According to r2SCAN meta-GGA, Y5CuPb3 (space group P63/mcm) has an average interband contribution to Im(ε) in the 800–2500 nm range of 23. According to r2SCAN meta-GGA, Cu3Au2Ge (space group Cmmm) has an imaginary dielectric function ε_2 (interband only) at 0.5 eV of 134, an imaginary dielectric function ε_2 (interband only) at 0.75 eV of 84, an imaginary dielectric function ε_2 (interband only) at 1 eV of 45, an imaginary dielectric function ε_2 (interband only) at 1.25 eV of 22, an imaginary dielectric function ε_2 (interband only) at 1.5 eV of 16 and an imaginary dielectric function ε_2 (interband only) at 2 eV of 14. At the r2SCAN meta-GGA level, Co2LaSiC (space group #63) shows a mean Bader basin volume V_Bader of La of 18.3 Å³, a mean Bader basin volume V_Bader of Co of 12.7 Å³, a mean Bader basin volume V_Bader of Si of 15.8 Å³ and a mean Bader basin volume V_Bader of C of 11.6 Å³. According to r2SCAN meta-GGA, Rh2LiNa2KO6 (space group #12) has a ΔE to next VB (same spin) of 0.25 eV. According to r²SCAN+rVV10, Bi3La6AsTe2 (space group #12) has a ρλ figure of merit along the worst transport axis of 32.6 ×10⁻¹⁶ Ω m². At the r²SCAN+U level, PdCoLiF6 (space group #102) shows a d_NN(Pd–F) of 1.95 angstrom, a d_NN(Co–F) of 1.96 angstrom and a d_NN(Li–F) of 1.96 angstrom. At the r2SCAN meta-GGA level, Pt2ErSi2 (space group #139) shows a free-carrier plasma energy without interband screening of 5.22 eV, a smallest principal Drude plasma energy ħω_p of 4.81 eV, an energy of the lowest-lying plasmon of 16.95 eV, a localized surface plasmon resonance quality factor −ε_1/ε_2 at 633 nm of 0.28, a solar absorptivity of the opaque material of 41 % and a luminous transmittance of a 10 nm thick film of 34 %. At the r2SCAN meta-GGA level, Bi2Rh2TiZr (space group #6) shows a conduction-band effective mass normal to the (001) plane of 1.6 mₑ, a b-axis electron effective mass of 2.1 mₑ and an electron effective mass along the a axis of 2.2 mₑ. According to r²SCAN+rVV10, NaAuSiH6 (space group P1) has a formation energy per atom of -0.03 eV/atom. According to r²SCAN+rVV10, PuCs2Cl4F2 (space group #12) has a hole effective mass along the b axis of 5.7 mₑ and a hole effective mass at 4° from the c* axis of 31 mₑ. According to r²SCAN+rVV10, Bi2BaF12 (space group #2) has a mean Bader basin volume V_Bader of Ba of 22.9 Å³, a mean Bader basin volume V_Bader of Bi of 11.6 Å³ and a mean Bader basin volume V_Bader of F of 14.1 Å³. At the r2SCAN meta-GGA level, Ta3Ti2B6 (space group #65) shows a reflectivity (450 nm) of 49 %, a reflectivity (550 nm) of 51 %, a reflectivity (633 nm) of 55 % and a reflectivity (650 nm) of 55 %. At the r2SCAN meta-GGA level, Pt2Pd2RhFe (space group #26) shows a ρλ figure of merit along the worst transport axis of 15.3 ×10⁻¹⁶ Ω m² and a current spin polarisation P of 35 %. At the r2SCAN meta-GGA level, VBaCsO4 (space group #62) shows a CBM effective mass of 9.20 mₑ. At the r²SCAN+U level, TiCrMnO6 (space group #102) shows an average partial charge on manganese by Bader partitioning of 2.06 e, an average partial charge on chromium by Bader partitioning of 2.11 e, an average partial charge on titanium by Bader partitioning of 2.42 e and an average partial charge on oxygen by Bader partitioning of -1.10 e. At the HSE06 hybrid DFT level, PbK4O4 (space group #2) shows a calculated minimum direct energy gap of 3.23 eV, a calculated E_g (with SOC) of 3.24 eV and a calculated spin-orbit-corrected direct band-gap energy of 3.24 eV.